Computed values

PET-MAD-S 1.6 (machine-learned potential) gives orthorhombic AgCuAl (Imm2) (remark: doubtful; without LO-TO splitting) a highest phonon wavenumber at q = 0 (without LO–TO splitting) of 261 cm⁻¹.
EAM (force field) gives PdNi (C2/m) (remark: without LO-TO splitting) a highest phonon wavenumber at q = 0 (without LO–TO splitting) of 253 cm⁻¹.
optB86b-vdW predicts that a 2D form of rhombohedral C (R-3m) (2 ML) (remark: without LO-TO splitting) has a highest phonon wavenumber at q = 0 (without LO–TO splitting) of 1568 cm⁻¹.
MACE-MPA-0 (machine-learned potential) gives tetragonal CoNiCu (I4mm) (remark: without LO-TO splitting) a highest phonon wavenumber at q = 0 (without LO–TO splitting) of 233 cm⁻¹.
PET-OMat-S (machine-learned potential) gives tetragonal FeNi2 (I4/mmm) (remark: without LO-TO splitting) a highest phonon wavenumber at q = 0 (without LO–TO splitting) of 281 cm⁻¹.
EAM (force field) predicts that Au2Cu5 (C2/m) (remark: doubtful: it relaxed to a cell whose proportions differ from the given one's by over 8%; without LO-TO splitting) has a highest phonon wavenumber at q = 0 (without LO–TO splitting) of 259 cm⁻¹.
MACE-MPA-0 (machine-learned potential) gives orthorhombic CrTiHfN3 (Imm2) (remark: without LO-TO splitting) a highest phonon wavenumber at q = 0 (without LO–TO splitting) of 502 cm⁻¹.
PET-OMAD-S (machine-learned potential) gives tetragonal Hf3CN2 (I4/mmm) (remark: without LO-TO splitting) a highest phonon wavenumber at q = 0 (without LO–TO splitting) of 600 cm⁻¹.
GGA-PBEsol gives monoclinic Sc2AlN3 (C2/m) (remark: without LO-TO splitting) a highest phonon wavenumber at q = 0 (without LO–TO splitting) of 704 cm⁻¹.
GGA-PBE predicts that In4GaSb5 (Cm) (remark: without LO-TO splitting) has a highest phonon wavenumber at q = 0 (without LO–TO splitting) of 187 cm⁻¹.
PET-OMAD-S (machine-learned potential) predicts that hexagonal ordered Na0.75Li0.25S (P-6m2) (remark: without LO-TO splitting) has a highest phonon wavenumber at q = 0 (without LO–TO splitting) of 459 cm⁻¹.
PET-OMat-S (machine-learned potential) gives tetragonal TiNbRu2 (P4/mmm) (remark: without LO-TO splitting) a highest phonon wavenumber at q = 0 (without LO–TO splitting) of 290 cm⁻¹.
GGA-PBEsol predicts that trigonal Cd2HgS2Te (P3m1) (remark: without LO-TO splitting) has a highest phonon wavenumber at q = 0 (without LO–TO splitting) of 279 cm⁻¹.
SevenNet-0 (machine-learned potential) predicts that orthorhombic Mo2CSi (Pmn21) (remark: without LO-TO splitting) has a highest phonon wavenumber at q = 0 (without LO–TO splitting) of 694 cm⁻¹.
PET-OMat-S+D3(BJ) (machine-learned potential) predicts that monoclinic ordered MoTe0.5S1.5 (Cm) (remark: without LO-TO splitting) has a highest phonon wavenumber at q = 0 (without LO–TO splitting) of 443 cm⁻¹.
EAM (force field) gives monoclinic Pd2Ni3 (C2/m) (remark: without LO-TO splitting) a highest phonon wavenumber at q = 0 (without LO–TO splitting) of 258 cm⁻¹.
GGA-PBE predicts that monoclinic LaLuO3 (P21/m) (remark: without LO-TO splitting) has a highest phonon wavenumber at q = 0 (without LO–TO splitting) of 540 cm⁻¹.
SevenNet-0 (machine-learned potential) gives monoclinic InGa4PSb4 (Cm) (remark: without LO-TO splitting) a highest phonon wavenumber at q = 0 (without LO–TO splitting) of 298 cm⁻¹.
GGA-PBEsol predicts that rhombohedral ordered AlP0.2As0.8 (R3m) (remark: without LO-TO splitting) has a highest phonon wavenumber at q = 0 (without LO–TO splitting) of 434 cm⁻¹.
optB88-vdW gives W3S4Se2 (Cm) (remark: without LO-TO splitting) a highest phonon wavenumber at q = 0 (without LO–TO splitting) of 413 cm⁻¹.
PET-OMat-S (machine-learned potential) gives monoclinic Mg2MnB6 (C2/m) (remark: without LO-TO splitting) a highest phonon wavenumber at q = 0 (without LO–TO splitting) of 884 cm⁻¹.
GGA-PBEsol predicts that HfTi2N3 (C2/c) (remark: without LO-TO splitting) has a highest phonon wavenumber at q = 0 (without LO–TO splitting) of 660 cm⁻¹.
SevenNet-l3i5 (machine-learned potential) predicts that rhombohedral RhCo4Ni2 (R3m) (remark: without LO-TO splitting) has a highest phonon wavenumber at q = 0 (without LO–TO splitting) of 350 cm⁻¹.
EAM (force field) predicts that monoclinic Au2Cu3 (C2/m) (remark: without LO-TO splitting) has a highest phonon wavenumber at q = 0 (without LO–TO splitting) of 227 cm⁻¹.
PET-OMAD-S (machine-learned potential) gives NbV2Si6 (C222) (remark: without LO-TO splitting) a highest phonon wavenumber at q = 0 (without LO–TO splitting) of 425 cm⁻¹.
GGA-PBEsol predicts that monoclinic ZrTi5N6 (C2/m) (remark: without LO-TO splitting) has a highest phonon wavenumber at q = 0 (without LO–TO splitting) of 631 cm⁻¹.
PET-OMat-S (machine-learned potential) gives FeCoN (Pmn21) (remark: without LO-TO splitting) a highest phonon wavenumber at q = 0 (without LO–TO splitting) of 561 cm⁻¹.
GGA-PBE gives orthorhombic PdNiGeSi (Pmn21) (remark: without LO-TO splitting) a highest phonon wavenumber at q = 0 (without LO–TO splitting) of 327 cm⁻¹.
MACE-MPA-0 (machine-learned potential) gives trigonal Ga2Al2N3P (P3m1) (remark: without LO-TO splitting) a highest phonon wavenumber at q = 0 (without LO–TO splitting) of 671 cm⁻¹.
GGA-PBEsol predicts that rhombohedral InGa2Al2As5 (R3m) (remark: without LO-TO splitting) has a highest phonon wavenumber at q = 0 (without LO–TO splitting) of 365 cm⁻¹.
GGA-PBEsol predicts that rhombohedral PbCdTe2 (R-3m) (remark: without LO-TO splitting) has a highest phonon wavenumber at q = 0 (without LO–TO splitting) of 113 cm⁻¹.
PET-OMat-S+D3(BJ) (machine-learned potential) gives tetragonal Mg2SnSiN4 (I-4) (remark: without LO-TO splitting) a highest phonon wavenumber at q = 0 (without LO–TO splitting) of 769 cm⁻¹.